Calculated properties

Compound, System, Functional, Remark, Result
"In-Ga-Zn oxide (amorphous, 3:1:2 metal atomic ratio)", "O atom (bonded to 3 In and 1 Ga; 3.95 Å from the defect) at an O vacancy with one H 4.0 Å away (charge -1; as H on metal; the missing O was bonded to 2 In and 2 Zn; the metals nearest to the vacant site are In at 1.3 Å, In at 1.7 Å, In at 2.8 Å, Zn at 3.8 Å and Ga at 3.8 Å)", r2SCAN, "such values missed their lab check; a learned potential made the glass; metals trap two of the electrons, and in HSE06 such forms are almost never as stable as charge +1", nuclear quadrupole coupling constant C_Q of ¹⁷O -2.02 MHz; EFG tensor asymmetry 0.84
Ga2O3 (amorphous), "O atom (bonded to 3 Ga at 1.86 to 1.97 Å), defect-free, melt-quenched sample 6", r²SCAN with semicore states, such values missed their lab check; a learned potential made the glass, nuclear quadrupole coupling constant C_Q of ¹⁷O 4.33 MHz
a-InGaO (In:Ga = 2:1), "O atom (bonded to 2 In and 1 Ga; 3.18 Å from the defect) at interstitial H (charge +1; as a hydroxyl; nearest metals Ga at 2.3 Å, In at 2.4 Å, Ga at 2.6 Å, In at 3.0 Å and In at 3.4 Å)", LAK on r²SCAN geometries, such values missed their lab check; a learned potential made the glass, nuclear quadrupole coupling constant C_Q of ¹⁷O 3.69 MHz
amorphous Ga-Zn oxide (Ga:Zn = 1:2), "O atom (bonded to 4 Zn at 1.94 to 2.04 Å), defect-free, quenched sample 4", r²SCAN with semicore states, such values missed their lab check; a learned potential made the glass, nuclear quadrupole coupling constant C_Q of ¹⁷O -1.49 MHz